Computed values

| crystal | case | functional | remark | reactive adsorption energy from the gas (negative if exothermic) [eV] |
|---|---|---|---|---|
| acetic acid adsorbed on clean Ta(110) | coverage 0.81 per nm², reacted: split into C2H3O (on Ta) and OH (on Ta), 1 C-O bond opened | r2SCAN+rVV10 | this method missed its lab check; other products may be lower | -4.96 |